Computed values

Compound, Symmetry, Case, Theory, Remark, Result
amorphous InGaZnO₄, -, "O atom (bonded to 3 In; 3.02 Å from the defect) at an O vacancy holding two H (charge 0; as two H on metals; the missing O was bonded to 1 In, 1 Ga and 1 Zn; nearest metals Ga at 1.9 Å, Zn at 2.3 Å, In at 2.5 Å, Ga at 2.8 Å and Ga at 3.1 Å)", HSE06 on r2SCAN geometries, such values missed their lab check; a learned potential made the glass; includes a lasting rearrangement of the glass, quadrupole coupling C_Q of ¹⁷O 5.13 MHz
α-cristobalite SiO₂ (101) with silanol number α_OH = 4.9 nm⁻² (single silanols), -, "O atom (in AlCl3HHfO2; bonded to H and Al; accepting an H bond from O) of the adsorbed product of the step Al-O-H* + HfCl4 → Al-O-HfCl3* + HCl (earlier: AlMe3 monomer binds at O-H and loses Me as CH4, then H2O replaces the grafted group's Me with OH, releasing CH4 (twice)), coverage 0.61 × 10¹⁴ cm⁻²", r2SCAN+rVV10, the product may have lower forms, bond length O-H 0.96 Å; bond length O-Al 1.72 Å; hydrogen-bond length from H to its acceptor (accepted from O) 1.74 Å; height above the adsorbate-free surface's top heavy atom 1.5 Å
surface-hydroxylated m-HfO₂(1̄11) (2.3 OH_t and 2.3 OH_br per nm²), -, "surface O atom (bonded to 3 Hf, and to Mo of the adsorbate; 1.0 Å below the adsorbate-free surface's top heavy atom) beside the adsorbed product of the step O-H* + MoCl5 → O-MoCl4* + HCl, coverage 0.76 × 10¹⁴ cm⁻²", r2SCAN+rVV10, the product may have lower forms, shortest bond length O-Hf 2.22 Å; longest bond length O-Hf 2.40 Å; bond length O-Mo (to the adsorbate) 2.08 Å
wurtzite GaN, -, "Si_N defect, M_tot = 0 μ_B at q = +5, M_tot = 1 μ_B at q = +4", r²SCAN, it has rearranged away from the named sites; one charge is never the lowest (negative U); the same atoms are lower as another defect; an unsure charge correction, mass-weighted displacement ΔQ between the charge states (+5/+4) 5.42 amu^½ Å; largest displacement of an atom between the charge states (+5/+4) 0.52 Å
aqueous reaction with reactants CH₃C(O)OOH and GeH(OH)₃ and products CH₃COOH and Ge(OH)₄, -, "in pure water, 1 M undissociated molecules, continuum solvation only", ωB97M-V/SMD//B3LYP-D4, checked against only a few measurements, Gibbs energy of reaction at 25 °C -375.7 kJ/mol; electronic energy of reaction -384.3 kJ/mol
CuAu-type In₀.₅Ga₀.₅As, -, "Hᵢ diffusion, an ordered alloy, path: the lowest for long-range travel along one line, charge +1", GGA-PBEsol, not checked against measurements, migration barrier 0.47 eV
Cl at the coincidence interface of Mo(110) with N-terminated WC-type TaN(0001), -, "substituting on the most compressed Mo site, one solute atom per 1.05 nm², matched at 15:14 surface cells, rotated by 0.4°, TaN strained by 1.4% and -0.7%", r²SCAN, "not checked against measurements; an idealized interface, with no sites tried inside the TaN", segregation energy from a substitutional site in bulk Mo (negative if bound) -0.71 eV
CCHCHO on Co(0001), -, -, rev-vdW-DF2, this method missed its lab check, "formation energy (against CH4(g), H2O(g) and H2(g)) 3.54 eV"
Ca/Si co-substituted wurtzite AlN with cation-site fractions of 8.33% Ca and 8.33% Si, -, "(0001) film, ε_xx = ε_yy = 0%, single SQS cell (Al₄₀Ca₄Si₄N₄₈), single ferroelectric domain", r²SCAN, the same calculation in r2SCAN+rVV10 missed its lab check, "piezoelectric constant d33,f of a clamped film (along its normal) 4.41 pm/V"
gaseous Zn2(C5H11N2)4 (C5H11N2 has SMILES C=C(C)[N-]N(C)C), -, "from the crystal with space group P21, 2 formula units per primitive cell", rev-vdW-DF2, -, dipole moment 2.76 D; mean Zn-N bond length 2.164 Å; mean Zn-C bond length 2.070 Å
monoclinic (P21/c) ZrO2 with Si on 6.25% of the cation sites, -, "clamped to the polar phase's (001) plane at 0% biaxial strain, in its own lowest orientation, one quasi-random Zr30Si2O64 cell", r2SCAN+rVV10, -, density 5.609 g/cm³; effective polar phonon frequency 349 cm-1
the gas-phase reaction AsH2(OEt) → AsH3 + MeCHO, -, -, transition-state theory on PBE0-D3(BJ), not checked against measurements, log10 of the high-pressure rate constant in s⁻¹ (200 °C) -16.7; log10 of the high-pressure rate constant in s⁻¹ (300 °C) -11.4; log10 of the high-pressure rate constant in s⁻¹ (400 °C) -7.7
"C–S pair (neutral atoms, isolated)", -, putative electronic ground state, scalar-relativistic r2SCAN, -, highest occupied orbital energy (0.07 Å apart) -2.95 eV; highest occupied orbital energy (0.1 Å apart) -2.84 eV; highest occupied orbital energy (0.125 Å apart) -2.74 eV; highest occupied orbital energy (0.2 Å apart) -1.81 eV; highest occupied orbital energy (0.25 Å apart) -2.87 eV; highest occupied orbital energy (0.3 Å apart) -3.45 eV
cubic In₂O₃, -, "(C_O + V_O) complex, charge +1, spin 1/2, about C1 symmetry, nucleus: O with 4 In at 2.15 to 2.30 Å, 2.95 Å from the atom with the most spin", r2SCAN on HSE06 geometries, this charge is never the stable one; in a test radical the isotropic part was over 25% off the all-electron value, isotropic ¹⁷O hyperfine coupling a -25.6 MHz; axial ¹⁷O hyperfine coupling b (A∥ = a + 2b) -8.80 MHz
pristine Ir(111), -, "C atom (bonded to H and 2 C, and to Ir of the surface; C-C 1.50 to 1.52 Å, C-surface Ir 2.10 Å; one of 2 alike) of intact adsorbed RuCp2, coverage 0.98 × 10¹⁴ cm⁻²", RPBE ΔSCF on r2SCAN+rVV10 geometries, "not checked against measurements; partly dissociated, with a bond stretched by over 18%; at best metastable, as a reacted form is lower", "core-level C 1s binding-energy shift (relative to C bonded to H, 2 C and Ru in gaseous RuCp2, after adding the adsorbate-free surface's work function) -1.02 eV"
reactant complex of the gas-phase reaction Al(CH3CH(CH3)O)(CH3)2 + SiH3NHSiH3 → Al(CH3CH(CH3)O)(N(SiH3)2)(CH3) + CH4, -, singlet; second reactant: a molecular model of an imide bridge; surface modeled: silicon nitride, ωB97X-D3(BJ), -, Al-C distance (bond that the reaction breaks) 1.96 Å; Al-C Mayer bond order (bond that the reaction breaks) 1.11; H-N distance (bond that the reaction breaks) 1.02 Å; H-N Mayer bond order (bond that the reaction breaks) 0.88; Al-N distance (bond that the reaction forms) 1.98 Å; Al-N Mayer bond order (bond that the reaction forms) 0.56
Mo₂C, No. 60, "Cu impurity, rich conditions defined by equilibrium with the elemental solids or by vacancy formation energies falling to zero, other intermetallic or compound phases disregarded", r²SCAN, this method missed its lab check, "equilibrium activation energy of diffusion by Mo vacancies, from its most stable site (Mo-rich) 5.03 eV; equilibrium activation energy of diffusion by Mo vacancies, from its most stable site (C-rich) 4.78 eV"
a-In-Ga-Zn-O (In:Ga:Zn = 4:1:1) containing an F_i defect, -, "q = -1, In–F–In bridging fluoride, bond lengths 2.20 and 2.26 Å", r²SCAN, a learned potential made the glass, "highest harmonic wavenumber of the defect's atoms, with the host held 335 cm-1; Bader charge of that F -0.81 e"
Zr₂Al, No. 140, -, HSE06, not checked against measurements, Fermi surface area summed over both spins 21.9 Å⁻²; mean Fermi velocity 4.45 ×10⁵ m/s; density of states at the Fermi level 0.724 states/(eV atom)
Cl on the W site at the coincidence interface between tetragonal WSi₂(110) and Ta-terminated TaN(0001) in the WC structure, -, "optimal segregation site, A = 0.71 nm² per solute, coincidence lattice of 4:9 surface meshes, azimuthal rotation 0.2°, TaN strained by 3.1% and 2.3%", r²SCAN, "an idealized interface, with no sites tried inside the TaN", shortest Cl-Si distance from the solute 2.39 Å; shortest Cl-Ta distance from the solute 2.43 Å; shortest Cl-W distance from the solute 3.21 Å; Bader charge of the Cl solute -0.90 e; Hirshfeld magnetic moment of the Cl solute 0.00 μB; Voronoi volume of the Cl solute 15.8 Å³
LaMg₂Pd, No. 63, r2SCAN-optimized geometry with lattice parameters a < c < b, GGA-PBEsol, -, ballistic conductance per area (across the (111) plane) 0.430 ×10¹⁵ S/m²
a-Al₂O₃ (7.2 OH/nm²), -, "reaction O-H* + Mo(NtBu)2(NMe2)2 → O-Mo(NtBu)2(NMe2)* + HNMe2 (Mo(NtBu)2(NMe2)2 = bis(tert-butylimido)bis(dimethylamido)molybdenum) at a full inhibitor layer of acetylacetone (enol) (bound by Hacac + OH* → C5H7O2* + H2O; 3.6 per nm²), less one molecule per cell,, slab cell with a surface area of 1.11 nm²", rev-vdW-DF2//r2SCAN+rVV10, not checked against measurements; a lower path may exist; one patch of a glass that a learned potential made; the slab has a lower form, "transition-state energy (relative to the separated reactants) 1.13 eV; shift of the transition-state energy by the inhibitor (inhibited less uninhibited surface, each at its best site) 2.02 eV"
MoNCl₄* decomposition to MoNCl₃* + Cl* over Mo/N-terminated β-Mo₂N(001), -, -, harmonic transition-state theory on r2SCAN+rVV10//rev-vdW-DF2, the same calculation in rev-vdW-DF2 missed its lab check on barriers, "log10 of the forward rate constant in s⁻¹ (200 °C) 4.6; log10 of the forward rate constant in s⁻¹ (300 °C) 6.0; log10 of the forward rate constant in s⁻¹ (400 °C) 6.9; log10 of the backward rate constant in s⁻¹ (300 °C, per site at unit coverages) -4.6"
gas-phase reaction HfCp2Cl2 + cyclo[NHSiH2NHSiH2] → Hf(NHSiH2NHSiH2(cyclo[CHCHCHCHCH]))CpCl2, -, second reactant: a molecular model of a silazane ring of two Si; surface modeled: silicon nitride, ωB97X-D3(BJ), a structure keeps a stray imaginary mode, Si-N distance (reacting bond in the second reactant) 1.73 Å; Si-N Mayer bond order (reacting bond in the second reactant) 1.05; Hirshfeld charge on the Si at the reaction site in the second reactant 0.42 e